Simulation summary

NiAl in Pm-3m, No. 221, phosphorus trapped by the nickel vacancy by PBEsol on rescaled r2SCAN geometries (remark: not checked against measurements) -> common logarithm of the vacancy content per matrix atom that puts half of the P in P–vacancy complexes at 100 °C -40.8, common logarithm of the vacancy content per matrix atom that puts half of the P in P–vacancy complexes at 400 °C -22.4, common logarithm of the vacancy content per matrix atom that puts half of the P in P–vacancy complexes at 800 °C -13.9
AlH(N(CH3)3)* → Al(N(CH3)3)* + H* on Rh(111) by optB88-vdW//rev-vdW-DF2 (remark: this method puts whole depositions too far uphill) -> energy change of the surface reaction, each species adsorbed on its own -0.05 eV
2,2,6,6-tetramethyl-3,5-heptanedione (enol) adsorbed on bare Ru(0001), adsorbed as the whole molecule, 0.63 per square nanometre by vdW-DF2 -> closest bonding distance of adsorbate C to surface Ru 2.22 angstrom
α-quartz SiO2 in P3221, No. 154, nitrogen-magnesium pair (N(O)–Mg(Si)), charge -1, spin 1, about C1 symmetry, nucleus: Si with 3 O at 1.60 Å and 1 N at 1.76 Å, 1.76 Å from the atom with the most spin by PBEsol on HSE06 geometries (remark: the isotropic part lacks core polarization) -> ²⁹Si Fermi contact term 33.0 MHz, b(²⁹Si) (A∥ = a + 2b) -0.69 MHz
coordination of the C6H5O7³⁻ ligand to [Cd(H2O)7]²⁺ that forms [Cd(C6H5O7)(H2O)5]⁻ and liberates 2 H2O under aqueous conditions, ligand, in any protonation state: citrate by LC-ωPBE-D3(BJ)/SMD//B3LYP-D4 with no outer waters (remark: the same calculation in ωB97M-V/SMD missed its lab check; the method's mean absolute error on like measurements is 8.8 log units) -> log₁₀ K_bind (25 °C) 15.5
O vacancy with 2 N in place of 2 O beside it near the interface of amorphous SiO2 on amorphous InGaZnO4, at a depth of 1.2 Å in amorphous InGaZnO4 from interface 2 by TASK (remark: one site in one model; one charge is only metastable; the glass itself may hold the carrier; the same calculation in HSE06 missed its lab check) -> (+1/0) charge transition level above the VBM of amorphous InGaZnO4 -0.26 eV, (0/-1) charge transition level above the VBM of amorphous InGaZnO4 2.56 eV
reaction Mo((CH3)3CN)2(HN(CH3)2)(NH)* → Mo((CH3)3CN)2(NH)* + HN(CH3)2* on Mo/N-terminated β-Mo2N(001) by optB88-vdW//rev-vdW-DF2 (remark: the same calculation in rev-vdW-DF2 missed its lab check) -> barrier height from the adsorbed reactant to the transition state 0.28 eV
am-InGaZnO4, O atom (bonded to 2 In and 1 Ga; 2.96 Å from the defect) at an O vacancy holding one H (charge -1; as H on metal; the missing O was bonded to 2 In, 1 Ga and 1 Zn; nearest metals In at 1.6 Å, In at 2.0 Å, Zn at 2.2 Å, Ga at 3.3 Å and Ga at 3.4 Å) by HSE06 on r2SCAN geometries (remark: such values missed their lab check; a learned potential made the glass; metals trap two of the electrons, and in HSE06 such forms are almost never as stable as charge +1) -> ¹⁷O quadrupolar coupling constant C_Q 6.30 MHz